Relaxed structures from a DFT study of the reaction La-O-H* + AlMe3 → La-O-AlMe2* + CH4 (next cycle's ligand exchange; following O-H* + LaCp3 → O-La(C5H5)2* + CpH and then O-La(C5H5)2* + H2O → O-La(C5H5)(OH)* + CpH and then O-La(C5H5)(OH)* + H2O → O-La(OH)2* + CpH; the grafted La is bonded to two O and two OH of the surface) on α-cristobalite SiO2(101) with 4.9 single silanols per nm²

They can include metastable forms, forms that only their symmetry keeps from distorting, and reference structures, such as a clean host or a free molecule. Many lattices were held, and may come from another functional. Learned potentials proposed many of the starting structures, and made any amorphous part.

A slab (1 Al, 2 C, 22 H, 1 La, 66 O and 32 Si atoms), relaxed in r2SCAN+rVV10 with the first 40 atoms held:
124
Lattice="12.8567 0 0 -2.0524 12.6918 0 0 0 27.5" pbc="T T F"
H 7.08 2.814 6
H 3.353 5.987 6
H -0.375 9.16 6
H 8.755 12.333 6
H 1.73 0.184 6.474
H 10.859 3.357 6.474
H 7.132 6.53 6.474
H 3.405 9.703 6.474
O 5.86 1.102 7.332
O 2.133 4.275 7.332
O 11.262 7.448 7.332
O 7.535 10.621 7.332
Si 6.589 2.542 7.355
Si 2.862 5.715 7.355
Si -0.866 8.888 7.355
Si 8.264 12.061 7.355
Si 2.254 0.294 7.843
O 9.266 0.518 7.774
Si 11.383 3.467 7.843
O 5.539 3.691 7.774
Si 7.656 6.64 7.843
O 1.812 6.864 7.774
Si 3.929 9.813 7.843
O 10.942 10.037 7.774
O 0 2.816 7.898
O 9.129 5.989 7.898
O 5.402 9.162 7.898
O 1.675 12.335 7.898
Si 5.232 0.017 8.345
O 2.383 1.84 8.29
Si 1.505 3.19 8.345
O 11.512 5.013 8.29
Si 10.634 6.363 8.345
O 7.785 8.186 8.29
Si 6.907 9.536 8.345
O 4.058 11.358 8.29
O 7.806 2.577 8.414
O 4.078 5.75 8.414
O 0.351 8.923 8.414
O 9.48 12.096 8.414
Si 9.111 1.723 8.843
O 10.408 2.681 8.864
Si 5.379 4.893 8.85
O 6.679 5.852 8.863
Si 1.649 8.063 8.853
O 2.952 9.021 8.869
Si 10.776 11.237 8.851
O -0.772 12.187 8.869
O 5.274 0.62 9.847
O 1.54 3.823 9.828
O 10.669 7.019 9.817
O 6.871 10.176 9.836
O 8.957 1.13 10.335
O 5.206 4.294 10.336
O 1.437 7.468 10.339
O 10.535 10.657 10.338
O 0.099 2.137 11.231
O 9.151 5.39 11.2
Si 4.558 0.421 11.275
Si 0.88 3.561 11.274
Si 9.983 6.78 11.25
O 5.441 8.552 11.322
Si 6.248 9.952 11.311
O 1.724 11.691 11.276
O 3.581 1.659 11.577
O -0.161 4.758 11.594
O 8.985 7.998 11.586
O 5.254 11.172 11.717
Si 9.442 1.411 11.852
Si 5.671 4.53 11.87
Si 1.922 7.654 11.874
Si 11.046 10.842 11.862
O -0.349 10.174 12.02
O 7.144 3.905 12.136
O 3.393 7.035 12.087
O 10.885 0.766 12.168
O 9.575 2.986 12.169
O 5.806 6.103 12.204
O 2.033 9.224 12.249
O -1.652 12.402 12.245
Si 8.687 4.326 12.331
Si 1.177 10.584 12.327
Si 12.451 1.104 12.38
O 2.016 3.58 12.42
O 11.135 6.747 12.385
Si 4.923 7.445 12.398
O 7.442 9.971 12.4
O 5.686 0.406 12.47
Si -0.401 5.879 12.739
O 8.323 0.727 12.795
Si 3.358 2.737 12.805
O 4.619 3.772 12.822
O 0.868 6.879 12.829
Si 8.746 9.09 12.761
Si 5.063 12.35 12.801
O 10.02 10.085 12.856
O -0.145 1.771 13.843
O 8.918 4.972 13.812
O 1.373 11.293 13.777
O 5.034 8.014 13.906
H 0.771 1.74 14.159
O 3.212 1.977 14.19
H 9.825 4.912 14.154
O -0.766 5.161 14.157
O 8.417 8.347 14.168
H -0.37 4.3 14.337
H 8.717 7.437 14.277
H 5.91 8.205 14.261
O 4.882 11.817 14.327
H 1.154 10.958 14.685
H 9.902 2.189 15.01
H 5.13 12.537 14.982
La 4.625 0.444 15.151
H 6.011 4.597 15.273
O 6.613 1.272 15.742
Al 7.558 2.683 15.937
C 9.5 2.499 15.982
C 6.584 4.356 16.178
H 10.006 3.431 16.258
O 1.47 11.597 16.321
H 7.245 5.205 16.374
H 9.818 1.729 16.694
H 5.856 4.302 16.995
H 1.286 11.054 17.089

A slab (1 Al, 2 C, 22 H, 1 La, 66 O and 32 Si atoms), relaxed in r2SCAN+rVV10 with the first 40 atoms held:
124
Lattice="12.8567 0 0 -2.0524 12.6918 0 0 0 27.5" pbc="T T F"
H 7.08 2.814 6
H 3.353 5.987 6
H -0.375 9.16 6
H 8.755 12.333 6
H 1.73 0.184 6.474
H 10.859 3.357 6.474
H 7.132 6.53 6.474
H 3.405 9.703 6.474
O 5.86 1.102 7.332
O 2.133 4.275 7.332
O 11.262 7.448 7.332
O 7.535 10.621 7.332
Si 6.589 2.542 7.355
Si 2.862 5.715 7.355
Si -0.866 8.888 7.355
Si 8.264 12.061 7.355
Si 2.254 0.294 7.843
O 9.266 0.518 7.774
Si 11.383 3.467 7.843
O 5.539 3.691 7.774
Si 7.656 6.64 7.843
O 1.812 6.864 7.774
Si 3.929 9.813 7.843
O 10.942 10.037 7.774
O 0 2.816 7.898
O 9.129 5.989 7.898
O 5.402 9.162 7.898
O 1.675 12.335 7.898
Si 5.232 0.017 8.345
O 2.383 1.84 8.29
Si 1.505 3.19 8.345
O 11.512 5.013 8.29
Si 10.634 6.363 8.345
O 7.785 8.186 8.29
Si 6.907 9.536 8.345
O 4.058 11.358 8.29
O 7.806 2.577 8.414
O 4.078 5.75 8.414
O 0.351 8.923 8.414
O 9.48 12.096 8.414
Si 5.374 4.893 8.844
Si 9.109 1.724 8.853
O 10.411 2.676 8.866
O 6.679 5.846 8.865
Si 1.652 8.064 8.852
O 2.952 9.025 8.865
Si 10.777 11.236 8.853
O -0.773 12.187 8.868
O 5.266 0.625 9.845
O 1.532 3.814 9.833
O 10.676 7.006 9.823
O 6.924 10.169 9.83
O 5.139 4.288 10.315
O 1.468 7.478 10.343
O 10.538 10.661 10.344
O 8.939 1.189 10.376
O 9.161 5.374 11.201
Si 4.529 0.433 11.265
O 0.076 2.153 11.255
Si 0.874 3.57 11.284
Si 9.999 6.763 11.263
O 5.428 8.561 11.282
Si 6.258 9.944 11.278
O 1.686 11.713 11.265
O 3.577 1.682 11.577
O -0.154 4.777 11.604
O 8.988 7.984 11.578
O 5.28 11.206 11.585
Si 5.639 4.525 11.833
Si 9.407 1.434 11.907
Si 1.931 7.694 11.882
Si 11.03 10.848 11.875
O 7.111 3.872 12.01
O 3.401 7.083 12.139
O -0.364 10.195 12.057
O 10.855 0.801 12.214
O 5.806 6.1 12.15
O 2.034 9.268 12.239
O 9.499 2.991 12.328
Si 8.616 4.351 12.33
Si 1.165 10.62 12.35
O -1.696 12.41 12.259
O 5.678 0.403 12.449
Si 12.43 1.122 12.403
O 2.006 3.578 12.433
O 11.142 6.738 12.402
Si 4.951 7.453 12.38
O 7.414 9.953 12.409
Si 5.032 12.316 12.716
O 8.311 0.67 12.848
Si 3.355 2.746 12.82
O 4.607 3.794 12.822
Si -0.376 5.893 12.764
O 0.867 6.93 12.822
Si 8.733 9.07 12.752
O 9.99 10.085 12.855
O 8.745 5.152 13.744
O 1.379 11.344 13.779
O -0.161 1.781 13.871
O 5.184 8.027 13.877
O 8.397 8.302 14.146
H 0.759 1.759 14.177
O 3.237 1.982 14.201
O -0.606 5.188 14.203
H 8.698 7.384 14.211
H 6.101 8.085 14.178
O 4.715 11.658 14.18
H -0.367 4.258 14.286
H 9.071 4.662 14.511
H 1.241 11.03 14.723
H 5.453 11.424 14.758
H 9.937 3.003 15.125
H 7.535 11.961 15.1
La 4.723 0.493 15.179
Al 8.247 1.291 16
O 6.557 1.353 15.977
C 9.317 2.926 16.028
H 8.675 3.808 16.13
C 7.129 12.255 16.078
O 1.591 11.544 16.274
H 6.534 11.418 16.466
H 8.006 12.323 16.732
H 10.022 2.943 16.866
H 1.421 10.976 17.026
